Computed values

hybrid DFT (HSE06) gives wurtzite GaN alloyed with Mg and Zr at 25% and 25% of the cation sites, respectively (σ = 0, single SQS configuration, Ga₂₄Mg₁₂Zr₁₂N₄₈) (remark: not checked against measurements) a thickness coupling coefficient kt² of 23.3 %. DD-PBE0 predicts that interstitial fluorine in amorphous indium gallium zinc oxide (In:Ga:Zn = 2:1:2) (fluoride when the charge is -1, with F bonds of 2.06 Å to Zn, 2.10 Å to In and 2.14 Å to a second Zn, Fermi level at the CB minimum, μ_F taken from ½F₂) (remark: a learned potential made the glass; not checked against measurements; one site in one model; includes a lasting rearrangement of the glass) has an E_form, charge state -1 of -3.24 eV. ωB97M-V//ωB97X-D3(BJ) predicts that e + SbO₂(OH) → OH + SbO₂+ + 2e (dissociative ionization, gas phase) (remark: not checked against measurements; unsure, as CCSD(T) disagrees; a ground state's spin is unsure) has a minimum energy thermochemically required for the reaction at 0 K of 12.74 eV. transition-state theory on ωB97M-V//r2SCAN+rVV10 gives the reaction O-H* + Ru(tmm)(CO)3 → O-Ru(CO)3(tmm·H)* (Ru(tmm)(CO)3 = tricarbonyl(trimethylenemethane)ruthenium) at a full inhibitor layer of acetic acid (bound by AcOH + OH* → C2H3O2* + H2O; 0.7 per nm²) on SiOCH, modeled as methylated amorphous SiO₂ with 2.8 Si-CH₃ and 1.4 OH per nm² (at a gas pressure of 10 Pa, in a 1.45 nm² simulation cell) (remark: not checked against measurements; one patch of a glass that a learned potential made; the slab may have a lower form; with estimated vibrations) a log10[k(250 °C)/s⁻¹] for the adsorbed precursor state reacting of -12.9. r2SCAN ΔSCF on r2SCAN+rVV10 geometries predicts that an N atom (bonded to 2 C and Si, and to Si of the surface) of intact adsorbed SiH3(NEt2) on bare CoSi₂(111) slab whose topmost trilayer is Si–Co–Si (at a coverage of 0.91/nm²) (remark: its lab check passed, but had no case like this; at best metastable, as a reacted form is lower) has an EB(N 1s) (EF = 0, calibrated to one experimental line) of 399.50 eV. DFT (PBEsol) predicts that Ba5Ga5Sn (P-6m2) (r2SCAN structure) has a ballistic conductance per unit area across the (0001) plane of 0.188 ×10¹⁵ S/m², a ballistic conductance per unit area across the (101̄0) plane of 0.181 ×10¹⁵ S/m², a ballistic conductance per unit area across the (112̄0) plane of 0.192 ×10¹⁵ S/m² and a ballistic conductance per unit area across the (101̄1) plane of 0.197 ×10¹⁵ S/m². scalar-relativistic Hartree-Fock predicts that a free pair of neutral manganese and indium atoms (lowest electronic state found, relative to the separated-atom limit) (remark: not checked against measurements) has an interatomic potential at 1.3 Å of 49.76 eV, an interatomic potential at 1.4 Å of 33.76 eV, an interatomic potential at 1.5 Å of 23.25 eV, an interatomic potential at 1.6 Å of 16.21 eV, an interatomic potential at 1.8 Å of 8.019 eV and an interatomic potential at 2 Å of 3.978 eV. As measured, SnAs (Fm-3m) has a = 5.68 Å (rock-salt). DFT (PBEsol) gives NaCl-type tin arsenide an a-axis length of 5.713 angstrom. RPBE//rev-vdW-DF2 gives CoAl(110) slab with Al/Co termination and a NO adsorbate layer (simulation cell of 0.91 nm² in the surface plane) (remark: not checked against measurements) an integral adsorption energy per adsorbate at 1.1 nm⁻² (negative if bound) of -2.07 eV, an integral adsorption energy per adsorbate at 4.4 nm⁻² (negative if bound) of -2.12 eV, an integral adsorption energy per adsorbate at 6.6 nm⁻² (negative if bound) of -1.76 eV, an integral adsorption energy per adsorbate at 8.8 nm⁻² (negative if bound) of -1.72 eV, an integral adsorption energy per adsorbate at 9.9 nm⁻² (negative if bound) of -1.55 eV and an integral adsorption energy per adsorbate at 13.2 nm⁻² (negative if bound) of -1.30 eV. PBE0-D3(BJ)//ωB97X-D3(BJ) gives gaseous MoMeF (name: fluoro(methyl)molybdenum) (remark: not checked against measurements; a ground state's spin is unsure) an electron affinity (adiabatic) of 0.96 eV and a vertical detachment energy (VDE) of the anion of 2.01 eV. r2SCAN+rVV10//rev-vdW-DF2 predicts that the reaction IrCl3* + Si* → IrCl2* + SiCl* on Si-terminated IrSi(011) (axes b < a < c) (remark: this method puts whole depositions too far uphill; a bond is so stretched that an adsorbate may be little more than its pieces) has a ΔE of reaction with adsorbates at infinite separation of -0.81 eV. HSE06-D3(BJ)//r2SCAN+rVV10 gives the reaction N-H* + MoCl5 → N-MoCl4* + HCl at a full inhibitor layer of pivalic acid (bound by tBuCOOH + NH2* → C5H9O2* + NH3; 3.4 per nm²) on NH₂/NH-terminated amorphous Si₃N₄ (4.3 NH₂/nm², 4.3 NH/nm²) (lateral cell area: 1.16 nm²) (remark: not checked against measurements; from a constrained structure, not a true saddle; its edge-sharing tetrahedra may be unusually reactive; one patch of a glass that a learned potential made; the slab has a lower form) an apparent barrier (transition state vs. separated reactants) of 5.05 eV and an increase in TS energy caused by the inhibitor, relative to the uninhibited surface, each at its best site of 6.31 eV. transition-state theory on HSE06-D3(BJ)//r2SCAN+rVV10 predicts that tricarbonyl(trimethylenemethane)ruthenium adsorbed on a full inhibitor layer of (dimethylamino)trimethylsilane (bound by SiMe3(NMe2) + H* → SiC3H9* + C2H7N; 3.0 per nm²) on hydroxylated ZrO₂(1̄11) in the monoclinic phase, with 4.5 bridging OH/nm² (lateral cell area: 1.33 nm²) (remark: not checked against measurements; with estimated vibrations) has a log10(k_des/s⁻¹) for molecular desorption at 150 °C of 12.9. DFT (PBEsol) predicts that HfO₂ (polar orthorhombic, No. 29) doped with Gd on 3.12% of cation sites and F on 1.56% of anion sites (zero stress, single Hf₃₁GdO₆₃F SQS, homogeneous polarization switching via Pbcm, O ions crossing the cation planes) (remark: the same calculation in r2SCAN+rVV10 missed its lab check; real films switch at far lower fields) has an intrinsic coercive field from max. dE/dP along the path, forward switching of 17.6 MV/cm and a homogeneous-switching coercive field from the path's steepest slope, backward of 17.6 MV/cm. RPBE at r2SCAN's lattice predicts that H in an interstitial position (Hᵢ) in hafnia (HfO₂) (Pca2₁, #29) (charge +1, C1 symmetry, local vibrational mode: the 2nd highest of 3, a bend or wag of H across its bond to O) has a harmonic vibrational frequency of 945 cm^-1. r2SCAN ΔSCF predicts that a Sb-for-La substitution (Sb_La) in hexagonal lanthana (P3̄m1, #164) (charge 0, atom: O with 5 La at 2.43 to 2.83 Å, 3.1 Å from the defect) (remark: such values missed their lab check) has a ΔEB(O 1s) relative to the same site in the perfect lattice of -0.23 eV, a ΔEB(O 1s) relative to the perfect-crystal O site average of -0.49 eV, an initial-state contribution to the O 1s core-level shift relative to the same site in the perfect crystal of -0.22 eV and a final-state contribution to the O 1s core-level shift relative to the same site in the perfect crystal of -0.01 eV. ωB97M(2)//PBE0-D3(BJ) gives the gas-phase reaction ZrCl3(dmp) → ZrCl3 + dmp (dmp: 3-dimethylaminopropyl) (remark: not checked against measurements) a reaction enthalpy for bond cleavage at 298 K of 373.8 kJ mol⁻¹. ωB97M-V//ωB97X-D3(BJ) gives gaseous ReI2 (name: rhenium diiodide) (remark: not checked against measurements; probably a little low, as the bonds to iodine come out too short) a vertical first electron affinity of 2.55 eV and a vertical detachment energy (VDE) of the anion of 2.57 eV. TASK on r2SCAN+rVV10 geometries predicts that an MFM capacitor at 0 V (ferroelectric: tetragonal P4mm PbTiO₃ (001), both electrodes: Rh (001)) (17 cation planes thick, ending in PbO, fcc Rh strained to fit the film, abrupt single-domain model) (remark: the same calculation in HSE06 missed its lab check) has an electron Schottky barrier height with polarization pointing away from the interface of 1.25 eV, an electron SBH at the interface on the head side of the polarization vector of 0.92 eV, a hole SBH at the interface on the tail side of the polarization vector of 1.31 eV and a φBp at the interface where P points from the film into the electrode of 1.64 eV. r2SCAN + Landauer transport predicts that the Σ65 (740)[001] symmetric tilt grain boundary in fcc Ir (remark: this method missed its lab check; may not be converged) has a specific resistance of 0.545 fΩ m², a 1 − T̄ (T̄ = mean electron transmission probability) of 52.7 % and a G/A (Landauer) of 0.9673 ×10¹⁵ S/m². r2SCAN+rVV10//rev-vdW-DF2 predicts that the elementary step Zn(C₂H₅)₂F* + * → Zn(C₂H₅)F* + C₂H₅* on Mo(110) (remark: this method puts whole depositions too far uphill; a bond is so stretched that an adsorbate may be little more than its pieces) has a ΔE of reaction with adsorbates at infinite separation of -0.67 eV. rev-vdW-DF2 predicts that dissociation of adsorbed CH₃NH₂ into CH₃NH* and H* on Al-terminated Al₃Ti(110) (remark: this method missed its lab check) has an intrinsic activation energy of the surface step, from the adsorbed reactant of 1.17 eV and a transition-state energy referenced to the vapor-phase reactant of 0.13 eV. binary-encounter-Bethe (BEB) theory on Hartree-Fock orbitals with an ωB97M-V threshold predicts that gaseous IrBr (name: iridium monobromide) (remark: not checked against measurements; Hartree-Fock's electronic state may differ from DFT's) has a total electron ionization cross section at 70 eV of 10.4 Å², a total electron ionization cross section at 100 eV of 9.88 Å², a total electron ionization cross section at 200 eV of 7.70 Å², a total electron ionization cross section at 500 eV of 4.48 Å² and a total electron ionization cross section at 1000 eV of 2.70 Å². RPBE//r2SCAN+rVV10 gives the etch step HF(g) → F (on 3 Ru) + H (on 3 Ru) (HF breaking its H-F bond) on (0001)-oriented ruthenium with a clean surface (lateral cell area of 1.01 nm²) (remark: not checked against measurements) an activation energy Ea, referenced to the adsorbed state of 0.46 eV, an energy of the transition state relative to the isolated reactants of 0.55 eV, a reverse activation energy of 0.96 eV and an overall barrier height, max(Ej − Ei) for state j after state i of 0.55 eV. BEEF-vdW on rev-vdW-DF2 geometries gives an ordered monolayer of the carboxylic acid C5H10O2 (R-COOH → RCOO* + ½ H2, R = butyl) on clean Ta(110) single-crystal surface (4.35 molecules/nm², 1 per cell) (remark: not checked against measurements) a work function of the bare surface of 5.01 eV. transition-state theory on r2SCAN+rVV10 predicts that (dimethylamino)trimethylsilane adsorbed on (0001) face of 4H-SiC with a single OH on every outermost silicon (lateral cell area: 0.98 nm²) (remark: not checked against measurements; on the hexagonally stacked one of this polytype's two terraces) has an activation energy for molecular desorption from the Arrhenius equation at 250 °C of 0.53 eV, a log10 of the pre-exponential factor for molecular desorption in s⁻¹ at 250 °C of 17.9, a log10(k_des/s⁻¹) for molecular desorption at 150 °C of 11.5 and a log10(k_des/s⁻¹) for molecular desorption at 250 °C of 12.7. transition-state theory on ωB97M-V//r2SCAN+rVV10 predicts that the reaction NH2* → NH* + H* (decomposition of an adsorbed fragment; the group's H moves to a surface N atom that is three or more bonds from its site, and its N atom bonds to a surface Ga atom that is two bonds from its site) at two bonded surface atoms (Ga-NH2 and N-H) on otherwise clean GaN(101̄0) surface (1.32 nm² slab cell) (remark: r2SCAN+rVV10 missed its lab check on barriers) has a log10 k (s⁻¹) for barrier crossing starting from an intermediate, 700 °C of 4.7, a log10 k (s⁻¹) for barrier crossing starting from an intermediate, 900 °C of 6.1 and a log10 k (s⁻¹) for barrier crossing starting from an intermediate, 1100 °C of 7.1. scalar-relativistic CCSD(T) predicts that an isolated pair of neutral Kr and Hg atoms (lowest electronic state found, relative to the separate atoms) (remark: not checked against measurements) has an interatomic potential at 0.5 Å of 3409.0 eV, an interatomic potential at 0.6 Å of 1832.5 eV, an interatomic potential at 0.7 Å of 1070.1 eV, an interatomic potential at 0.8 Å of 652.2 eV, an interatomic potential at 0.9 Å of 403.5 eV and an interatomic potential at 1 Å of 253.5 eV. rev-vdW-DF2 predicts that the surface step Nb(CH₃)* + H* → Nb* + CH₄* over Si-terminated NbSi₂(101̄2) (remark: the surface itself rearranges; the saddle is only one stage's, and another may be higher; DFT didn't follow the whole path) has a Nb-C separation at the saddle point for the dissociating bond of 2.24 angstrom, a carbon-hydrogen distance in the activated complex (bond being formed) of 1.52 angstrom, an absolute value of the transition-state imaginary frequency, frozen slab of 1031 cm^-1, a net Bader charge of the adsorbate at the transition state of 0.45 e and a ZPE(TS) − ZPE(reactant state) of 0.00 eV. DFT (r2SCAN) predicts that an O atom (bonded to 2 In and 2 Ga; to 2 In and 1 Ga without the defect; 3.21 Å from the defect) at an O vacancy (charge 0; the missing O was bonded to 2 In and 1 Ga; nearest metals Ga at 1.6 Å, In at 1.8 Å, In at 1.9 Å, In at 3.1 Å and Ga at 3.3 Å) in amorphous In-Ga-Zn oxide (In:Ga:Zn = 4:2:3) (remark: such values missed their lab check; a learned potential made the glass) has a ¹⁷O quadrupole coupling constant (C_Q) of 1.75 MHz and an asymmetry ηQ of the quadrupole coupling tensor of 0.71. HSE06-D3(BJ)//r2SCAN+rVV10 with a ωB97M-V cluster correction predicts that the reaction SiHCl* → Si* + HCl(g) (elimination from an adsorbed fragment; the group's Cl leaves with one of its own H atoms) bridging the two atoms of one dimer (Si and Si) on otherwise H-passivated Si(001)-2×1 surface (2.36 nm² slab cell) (remark: not checked against measurements) has a reaction energy including product desorption of 2.44 eV, a reaction energy to the adsorbed products, before desorption of 2.28 eV and a desorption energy of the gaseous product of 0.16 eV. r2SCAN+rVV10 gives free-standing TiO₂ in the rutile structure (P42/mnm, (101) slab, thickness = 6 cation layers) ((2×1) surface cell of 50 Å², 2 HF adsorbed per side) (remark: not checked against measurements) an average cation Bader charge in cation layer 1 from the surface (averaged over both surfaces) of 2.33 e, an average cation Bader charge in cation layer 2 from the surface (averaged over both surfaces) of 2.35 e and an average cation Bader charge in cation layer 3 from the surface (averaged over both surfaces) of 2.36 e.